Within r²SCAN+rVV10, a full inhibitor layer of butanethiol (bound by BuSH + OH* → C4H9S* + H2O) on Cu₂O(100) with 5.6 bridging OH per 100 Å² (model for the native oxide on copper) (1.43 nm² supercell, coverage of 5.6 molecules/nm²) is found to have a highest occupied level of the slab (relative to vacuum) of -3.59 eV and a lowest unoccupied level of the slab (relative to vacuum) of -2.36 eV.
the reaction CH2OH* → CHOH* + H* on Rh(111) was studied in rev-vdW-DF2, where its C-H distance in the transition state (breaking bond) equals 1.53 Å, its magnitude of the transition state's imaginary frequency (rigid slab) equals 771 cm-1, its net Bader charge on the adsorbate in the transition state equals -0.14 e and its zero-point correction to the forward barrier equals -0.15 eV.
Al incorporated on the Si sublattice in hafnon (hafnium silicate) (spin-polarized, total moment 2 μB at charge state +1 and 1 μB at charge state 0) was studied in HISS (remark: the same atoms are lower as another defect), where its mass-weighted displacement ΔQ between the charge states (+1/0) equals 3.13 amu^½ Å and its largest displacement of an atom between the charge states (+1/0) equals 0.20 Å.
Within HSE06 on r²SCAN geometries, a Zn atom (bonded to 4 O; 3.77 Å from the defect) at an O vacancy holding one H (charge -1; as H on metal; the missing O was bonded to 1 In, 1 Ga and 1 Zn; nearest metals Ga at 1.6 Å, In at 2.2 Å, Zn at 2.9 Å, In at 3.3 Å and In at 3.5 Å) in amorphous oxide with a metal composition of In:Ga:Zn = 5:1:6 (remark: such values missed their lab check; a learned potential made the glass; it may ionize in a larger cell; metals trap two of the electrons, and in HSE06 such forms are almost never as stable as charge +1; the sign means little, as η is near 1) is found to have a quadrupole coupling C_Q of ⁶⁷Zn of 19.4 MHz.
Within ωB97X-D3(BJ), gaseous Al(OiPr)2⁺ (singlet, rearranged, cation of: diisopropoxoaluminium) is found to have a Hirshfeld charge on the Al atom of 0.87 e.
Within r²SCAN-D4//ωB97X-D3(BJ), an intermediate of the gas-phase ligand exchange BCl3 + Al(N(CH3)2)3 → BCl2N(CH3)2 + Al(N(CH3)2)2Cl (singlet, with both the old and the new bonds) (remark: not checked against measurements) is found to have an enthalpy at 298 K relative to the separated reactants of -162.7 kJ/mol.
Within GGA-PBEsol, Ca₃Ni₄Ga₄ intermetallic (space group I4̄3m) (at the r2SCAN equilibrium geometry) is found to have a product ρλ of resistivity and mean free path (constant mean free path) of 22.6 ×10⁻¹⁶ Ω m².
Within HSE06-D3//r²SCAN+rVV10, HNEt2 adsorbed on amorphous Al2O3 with 7.2 OH per nm² (coverage 0.90 per nm², intact) (remark: not checked against measurements; one small patch, and a learned potential made the glass; the surface is metastable, as it has a lower form) is found to have an adsorption energy (negative if bound) of -1.41 eV.
Within ωB97M-V/SMD//B3LYP-D4, the first intermediate in the aqueous cleavage of the In-O bond of In(OH)F(H2O)-OIn(OH)2(H2O) (a cluster model of In2O3) by H2O2 (keeping its O-O bond) (3 further explicit waters, etchant at 1 mol/L, a path on which the metal first binds the new group; at this point: with the bond whole and a new group other than water on the metal) is found to have a In-O Wiberg bond order (bond to the leaving group) of 0.36, an intrinsic atomic orbital charge on the central In of 1.60 e and an intrinsic atomic orbital charge on the leaving O of -0.89 e.
Within PBE0-D3(BJ)//ωB97X-D3(BJ), the gas-phase dissociative electron attachment e⁻ + CoCp(OH2) → CoCp⁻ + H2O (remark: not checked against measurements; a structure keeps a stray imaginary mode) is found to have a thermochemical threshold energy at 0 K of 0.01 eV.
Within RPBE, Cu ad-cluster of 6 atoms on Al(111) (lowest total energy among the structures sampled, no cluster-surface reaction) (remark: the same calculation in r2SCAN+rVV10 missed its lab check) is found to have a binding energy per atom against isolated adatoms (positive if bound) of 0.39 eV, an energy to detach one atom as an isolated adatom of 0.53 eV, an energy per atom relative to the bulk metal of 0.20 eV, a binding energy per atom against free atoms (positive if bound) of 2.84 eV, an energy to split into adsorbed clusters of 4 and 2 atoms of 0.71 eV and an energy to split into adsorbed clusters of 3 and 3 atoms of 0.59 eV.
An ordered monolayer of the silanetriol C8H20O3Si (O-H* + R-Si(OH)3 → O-Si(OH)2R* + H2O, R = octyl) on α-cristobalite SiO2(101) with 4.9 single silanols per nm² (4.9 molecules per nm², 2 per cell) was studied in r²SCAN+rVV10 on rev-vdW-DF2 geometries (remark: not checked against measurements; the silanes aren't cross-linked), where its reaction energy per molecule (from the uncoated surface and the gas, negative if favourable) equals -1.29 eV.
As-doped Ge (Fd-3m, 3.4×10²⁰ cm⁻³, 0.781 at.% substitutional As) (regularly spaced neutral dopants, constrained to the pristine r2SCAN cell, no SO coupling, CBM assigned to the L point) was studied in r²SCAN (remark: the same calculation in HSE06 missed its lab check), where its rise of the absorption edge (undoped host with as many electrons in rigid bands) equals 0.373 eV, its optical effective mass (undoped host with as many electrons in rigid bands) equals 0.146 m_e and its unscreened plasma energy (undoped host with as many electrons in rigid bands) equals 1.80 eV.
the aqueous oxidation of the Si-Si bond of Si(OSiH3)3-SiH3 (a cluster model of silicon under its native oxide) by H2O2 (extra explicit H2O: 3, etchant: 1 mol/L, mechanism: one-step oxidation) was studied in PBE0-D3(BJ)/SMD//B3LYP-D4 (remark: this method missed its lab check), where its Gibbs energy barrier at 25 °C (largest rise from the reactants or any minimum reached first) equals 98.5 kJ/mol and its log10 of the Eyring rate per bond in s⁻¹ (25 °C, 1 mol/L of etchant) equals -4.5.
Within rev-vdW-DF2, Al(CH₃)₃F* → Al(CH₃)₃* + F* on Al/Rh-terminated RhAl(110) (remark: this method puts whole depositions too far uphill) is found to have a reaction energy (each species adsorbed separately) of 0.07 eV.
Within harmonic transition-state theory on optB88-vdW//rev-vdW-DF2, the reaction Mo(N(CH3)2)(NH2)* → Mo(N(CH3)2)(NH)* + H* on Mo/N-terminated β-Mo2N(001) (remark: the same calculation in rev-vdW-DF2 missed its lab check on barriers) is found to have a log10 of the forward rate constant in s⁻¹ (200 °C) of 1.4, a log10 of the forward rate constant in s⁻¹ (300 °C) of 3.5, a log10 of the forward rate constant in s⁻¹ (400 °C) of 5.0 and a log10 of the backward rate constant in s⁻¹ (300 °C, per site at unit coverages) of 1.7.
Within PBEsol on rescaled r²SCAN geometries, the F-P pair (F on Cu's site and P on Cu's site) in Cu (copper) (space group Fm3̄m) (108-site supercell, pair separation 3.22 Å, lattice-site separation 3.57 Å, 4 common host neighbors) (remark: the same calculation in r2SCAN missed its lab check on indium's pairs in Cu and Ag) is found to have a binding energy (positive if they attract) of 0.166 eV.
gaseous AlCl2(StBu) (name: (tert-butanethiolato)dichloroaluminium) was studied in B2GP-PLYP-D3(BJ)//ωB97X-D3(BJ) (remark: not checked against measurements), where its vertical ionization energy equals 9.42 eV, its adiabatic ionization energy equals 8.91 eV, its adiabatic electron affinity equals 1.00 eV and its anion vertical detachment energy equals 2.17 eV.
Within HSE06 on r²SCAN geometries, an O atom (bonded to 3 In and 1 Ga at 1.87 to 2.32 Å) in amorphous InGaZnO₄ cooled from the melt at 270 K/ps (quenched sample no. 8, free of defects) (remark: such values missed their lab check; a learned potential made the glass) is found to have a quadrupole coupling C_Q of ¹⁷O of -2.81 MHz.
the reaction star-C4* → CCC* + C* on Al/Co-terminated CoAl(110) (star-C4: three bare carbon atoms around a fourth) was studied in rev-vdW-DF2 (remark: not checked against measurements; the program warned about an electronic state), where its reaction energy (each species adsorbed separately) equals -1.20 eV.
An ordered monolayer of the thiol C12H23F3S (R-SH → RS* + H*, R = 12,12,12-trifluorododecyl, H* on a surface anion) on clean monoclinic HfO₂(1̄11) (4.58 molecules/nm², 2 per cell) was studied in BEEF-vdW on rev-vdW-DF2 geometries (remark: not checked against measurements; protons moved, so the layer isn't quite the equation's product), where its reaction energy per molecule (from the uncoated surface and the gas, negative if favourable) equals -1.08 eV.
the gas-phase dissociation Hhfac → CF3C(O)CHC(CF2)OH + F (parent molecule: hexafluoroacetylacetone (enol)) was studied in B2GP-PLYP-D3(BJ)//ωB97X-D3(BJ) (remark: not checked against measurements), where its bond dissociation energy at 0 K equals 4.81 eV.
Within transition-state theory on rev-vdW-DF2//r²SCAN+rVV10, WF6 adsorbed on a full inhibitor layer of bis(dimethylamino)dimethylsilane (bound by SiMe2(NMe2)2 → SiC4H12N* + C2H6N*; 1.1 per nm²) on bare TiN(100) (1.78 nm² cell) (remark: not checked against measurements; with estimated vibrations) is found to have a Arrhenius activation energy of molecular desorption (400 °C) of 2.61 eV, a log10 of the rate constant of molecular desorption in s⁻¹ (250 °C) of -7.3, a log10 of the rate constant of molecular desorption in s⁻¹ (400 °C) of -1.7 and a log10 of the rate constant of molecular desorption in s⁻¹ (550 °C) of 1.9.
Within r²SCAN+rVV10, the band of the O-H stretch of OH bonded to Ge (3 modes per cell) at the reacting site before the step O-H* + Hf(NEtMe)4 → O-Hf(NEtMe)3* + HNEtMe on (OH + H)/Ge(100)-(2×1) with one pair on every dimer and all pairs oriented alike along the row (simulation cell of 1.3 nm²) is found to have a harmonic wavenumber (intensity-weighted mean) of 3759 cm-1, an anharmonic wavenumber (Morse estimate) of 3571 cm-1 and a harmonic wavenumber with D in place of H of 2737 cm-1.